Computed values

We ran LDA on Ge5C7 (Cm) (-1.2% biaxial strain in the (001) plane) (remark: doubtful) and found that its energy relative to the unstrained cell is 3.764 meV/atom. We ran SevenNet-0+D3(BJ) (machine-learned potential) on brownmillerite Ba<sub>2</sub>In<sub>2</sub>O<sub>5</sub> (+1% uniaxial strain along [010]) and found that its energy relative to the unstrained cell is 0.476 meV/atom and its uniaxial stress, positive in tension is 0.869 GPa. When Pb2MgCdSn2Se6 (C2) (-1% biaxial strain in the (010) plane) is calculated with r²SCAN, the energy relative to the unstrained cell is 1.775 meV/atom and the mean in-plane stress, positive in tension is -1.031 GPa. We ran PET-OMAD-S (machine-learned potential) on tetragonal Cd<sub>2</sub>GeSiN<sub>4</sub> (I-42m) (+1.5% biaxial strain in the (001) plane) and found that its energy relative to the unstrained cell is 4.123 meV/atom and its mean in-plane stress, positive in tension is 3.471 GPa. We ran r²SCAN on alpha-PbO<sub>2</sub> (Pbcn) (-0.8% uniaxial strain along [001]) and found that its energy relative to the unstrained cell is 0.430 meV/atom and its uniaxial stress, positive in tension is -1.031 GPa. When Rb2PbTe2 (Ibam) (+1.5% biaxial strain in the (001) plane, other dimensions held) is calculated with PET-OMat-S (machine-learned potential), the energy relative to the unstrained cell is 2.013 meV/atom and the mean in-plane stress, positive in tension is 0.424 GPa. We ran rVV10 on triclinic C<sub>2</sub>H<sub>6</sub>N<sub>10</sub>O<sub>2</sub> (P-1) (+2% biaxial strain in the (001) plane, other dimensions held) and found that its energy relative to the unstrained cell is 1.437 meV/atom and its mean in-plane stress, positive in tension is 1.180 GPa. We ran MACE-MPA-0 (machine-learned potential) on monoclinic Zn<sub>2</sub>SSe (Cm) (+1% uniaxial strain along [100], other dimensions held) and found that its energy relative to the unstrained cell is 0.749 meV/atom and its uniaxial stress, positive in tension is 1.082 GPa. When monoclinic lutetium aluminum niobium oxide (Lu<sub>2</sub>AlNbO<sub>7</sub>) (Cm) (+1.6% biaxial strain in the (001) plane) is calculated with r²SCAN, the energy relative to the unstrained cell is 4.198 meV/atom and the mean in-plane stress, positive in tension is 3.219 GPa. We ran SevenNet-0 (machine-learned potential) on rhombohedral In<sub>8</sub>As<sub>7</sub>Sb (R3) (+1.5% uniaxial strain along [11-20]) and found that its energy relative to the unstrained cell is 0.721 meV/atom and its uniaxial stress, positive in tension is 0.552 GPa. When Ti4ZnRh (P4/nmm) (+1.5% uniaxial strain along [110]) is calculated with PET-OMAD-S (machine-learned potential), the energy relative to the unstrained cell is 1.324 meV/atom and the uniaxial stress, positive in tension is 1.882 GPa. When nevskite (BiSe) (P-3m1) (+1.5% shear strain between [11-20] and [0001]) is calculated with r²SCAN+D3(BJ), the energy relative to the unstrained cell is 0.414 meV/atom and the shear stress is 0.313 GPa. We ran MACE-MPA-0 (machine-learned potential) on TiCo (Pm-3m) (-1% biaxial strain in the (110) plane) and found that its energy relative to the unstrained cell is 1.773 meV/atom and its mean in-plane stress, positive in tension is -2.179 GPa. We ran PET-OMat-S (machine-learned potential) on trigonal CoPt<sub>2</sub>Ni<sub>9</sub> intermetallic (P-3m1) (-0.5% biaxial strain in the (0001) plane) and found that its energy relative to the unstrained cell is 0.776 meV/atom and its mean in-plane stress, positive in tension is -2.125 GPa. When delafossite LaCuO<sub>2</sub> (R-3m) (+1.6% biaxial strain in the (10-10) plane, other dimensions held) is calculated with r²SCAN, the energy relative to the unstrained cell is 7.286 meV/atom and the mean in-plane stress, positive in tension is 3.893 GPa. We ran HSE06 on hexagonal Hf<sub>3</sub>Ti<sub>3</sub>CoSeS (P-6) (-1.6% biaxial strain in the (0001) plane) (remark: doubtful) and found that its energy relative to the unstrained cell is 6.594 meV/atom. When rhombohedral V<sub>8</sub>Ga<sub>4</sub>BC<sub>3</sub> (R3m) (+1.6% biaxial strain in the (0001) plane, other dimensions held) is calculated with PET-MAD-S 1.6 (machine-learned potential), the energy relative to the unstrained cell is 6.242 meV/atom and the mean in-plane stress, positive in tension is 5.002 GPa. We ran MACE-MPA-0 (machine-learned potential) on orthorhombic hafnium zirconium vanadium germanide (HfZrV<sub>6</sub>Ge<sub>4</sub>) (Amm2) (+2.4% biaxial strain in the (001) plane, other dimensions held) and found that its energy relative to the unstrained cell is 14.21 meV/atom and its mean in-plane stress, positive in tension is 5.514 GPa. We ran SOGGA on trigonal lanthanum silver antimonide (LaAg<sub>3</sub>Sb<sub>2</sub>) (P-3m1) (+2.25% shear strain between [1-100] and [11-20]) and found that its energy relative to the unstrained cell is 1.547 meV/atom and its shear stress is 1.021 GPa. When V3Mn2ReCo3Pt3 (P-1) (+0.75% biaxial strain in the (100) plane) is calculated with PET-OMat-S (machine-learned potential), the energy relative to the unstrained cell is 1.486 meV/atom and the mean in-plane stress, positive in tension is 2.467 GPa. We ran rigid-ion Morse (force field) on GeSiO4 (P-421m) (+0.8% biaxial strain in the (001) plane) and found that its energy relative to the unstrained cell is 1.578 meV/atom and its mean in-plane stress, positive in tension is 3.495 GPa. When Ti3InN (Pm-3m) (+1.2% biaxial strain in the (111) plane) is calculated with PET-OMat-S+D3(BJ) (machine-learned potential), the energy relative to the unstrained cell is 2.611 meV/atom and the mean in-plane stress, positive in tension is 2.420 GPa. We ran BEEF-vdW on triclinic C<sub>10</sub>H<sub>4</sub>Cl<sub>5</sub>NO<sub>2</sub>S (P-1) (-2% uniaxial strain along [001]) and found that its energy relative to the unstrained cell is 0.240 meV/atom and its uniaxial stress, positive in tension is -0.177 GPa. We ran r²SCAN on monoclinic potassium lithium zinc oxide (KLiZnO<sub>2</sub>) (C2/m) (+3.6% uniaxial strain along [001]) and found that its energy relative to the unstrained cell is 5.220 meV/atom and its uniaxial stress, positive in tension is 3.748 GPa. We ran MACE-MPA-0+D3(BJ) (machine-learned potential) on orthorhombic Sr<sub>3</sub>LaRuZnO<sub>8</sub> (Amm2) (+1.6% biaxial strain in the (100) plane) and found that its energy relative to the unstrained cell is 4.106 meV/atom and its mean in-plane stress, positive in tension is 2.847 GPa. We ran PBEsol on tetragonal Mg<sub>2</sub>SnSiN<sub>4</sub> (I-4) (-4.5% biaxial strain in the (001) plane) and found that its energy relative to the unstrained cell is 26.47 meV/atom and its mean in-plane stress, positive in tension is -8.311 GPa. When orthorhombic C<sub>2</sub>Cl<sub>2</sub>FNS (P2<sub>1</sub>2<sub>1</sub>2<sub>1</sub>) (+3.6% biaxial strain in the (001) plane) is calculated with r²SCAN+D3(BJ), the energy relative to the unstrained cell is 1.744 meV/atom and the mean in-plane stress, positive in tension is 0.380 GPa. When Ti4Ni4GeSi3 (Pm) (+1% uniaxial strain along [100]) is calculated with PET-OMat-S (machine-learned potential), the energy relative to the unstrained cell is 0.722 meV/atom and the uniaxial stress, positive in tension is 1.735 GPa. We ran PET-OMat-S (machine-learned potential) on Ba3FeSn2O9 (P-3m1) (+0.8% uniaxial strain along [11-20]) and found that its energy relative to the unstrained cell is 0.505 meV/atom and its uniaxial stress, positive in tension is 1.426 GPa. When C12H8AuN5O3 (No. 5) (ε_biax = -1.5% in the (001) plane) is calculated with r²SCAN+D4+SOC, the energy relative to the unstrained cell is 0.725 meV/atom and the mean in-plane stress, positive in tension is -0.529 GPa. We ran SevenNet-0 (machine-learned potential) on Ta2PbKO6 (Fm-3m, No. 225) (uniaxial strain ∥ [110]: +2%) and found that its energy relative to the unstrained cell is 3.203 meV/atom and its uniaxial stress, positive in tension is 3.859 GPa. When SrPd4O8 (R-3m) (-3% biaxial strain in the (0001) plane) is calculated with PBEsol, the energy relative to the unstrained cell is 17.12 meV/atom and the mean in-plane stress, positive in tension is -6.267 GPa.